DFT results

monoclinic lutetium(III) oxide by DFT (PBEsol) -> average distance from the Lu site to the atoms in its nearest-neighbour shell 2.263 Å